{"formula": "a-SiCN:H (21 at.% H, Si46N32C26H28)", "case": "one HF molecule, at rest in the lowest-energy site of one cell, centered 2.22 Å from the nearest atom of the pristine glass, shortest contact H–N 1.60 Å", "xc": "r2SCAN+rVV10", "remark": "the glass is a bond-switching model; for the intact gas, which may also react with the glass", "highest harmonic eigenfrequency of the guest with the glass immobilised [1/cm]": 2600, "rigid-host harmonic frequency ω of guest mode 2 (in descending order of frequency) [1/cm]": 1070, "ω_harm of the guest (3rd highest mode, fixed host) [1/cm]": 980, "rigid-host harmonic frequency ω of guest mode 4 (in descending order of frequency) [1/cm]": 220, "rigid-host harmonic frequency ω of guest mode 5 (in descending order of frequency) [1/cm]": 110, "rigid-host harmonic frequency ω of guest mode 6 (in descending order of frequency) [1/cm]": 100}
{"formula": "amorphous oxide with a metal composition of In:Ga:Zn = 3:1:2", "case": "O atom (bonded to 3 In and 1 Zn; 3.57 Å from the defect) at interstitial H (charge -1; as a hydroxyl; nearest metals Zn at 2.2 Å, In at 2.4 Å, In at 2.6 Å, In at 2.7 Å and Ga at 3.0 Å)", "xc": "HSE06 on r2SCAN geometries", "remark": "such values missed their lab check; a learned potential made the glass; metals trap two of the electrons, and in HSE06 such forms are almost never as stable as charge +1", "¹⁷O quadrupole coupling C_Q (eQV_zz/h) [MHz]": 2.52}